Calculated properties

At the one-shot HSE06 on r2SCAN+rVV10 orbitals and geometries level, a c-HfO$_2$ (111) slab in vacuum (Fm-3m, 5 cation layers) (at -1.5% biaxial strain, bare, held to its symmetry) (remark: not checked against measurements; keeps its phase only while its symmetry is held; the k-mesh can miss a band edge) shows an ionisation energy (mean of both faces) of 8.09 eV, an electron affinity (mean of both faces) of 2.37 eV and a computed band gap (counting any surface states) of 5.71 eV.

According to r2SCAN+rVV10, a T-phase (P42/nmc) Hf$_{0.5}$Zr$_{0.5}$O$_2$ (100) film with 8 layers of metal ions and vacuum on both sides (indexed on a 3.6 × 3.6 × 5.2 Å cell, Hf and Zr in alternate planes, with 3 × (O replaced by 2 F) on each face per 37 Å² cell) (remark: the same calculation in HSE06 missed its lab check; it may have no barrier to the lower form; only metastable; the k-mesh can miss a band edge) has an ionisation energy (from the bulk band edge, face with the higher vacuum level) of 9.95 eV and an ionisation energy (from the bulk band edge, face with the lower vacuum level) of 9.29 eV.

According to r2SCAN+rVV10, an isolated slab with 6 metal-atom layers built from bulk antipolar Pbca ZrO$_2$ in the (001) orientation (indexed on a 10.1 × 5.3 × 5.1 Å cell, bare) (remark: not checked against measurements; the k-mesh can miss a band edge) has an ionisation energy (mean of both faces) of 6.97 eV, an electron affinity (mean of both faces) of 3.10 eV and a computed band gap (counting any surface states) of 3.87 eV.

According to HSE06 on r2SCAN+rVV10 geometries, a freestanding anatase-phase (I41/amd) TiO$_2$ nanosheet with (101) faces and 4 cation layers (at -2% biaxial strain, bare) (remark: not checked against measurements; the k-mesh can miss a band edge) has an ionisation energy (mean of both faces) of 8.43 eV, an electron affinity (mean of both faces) of 4.44 eV and a computed band gap (counting any surface states) of 4.00 eV.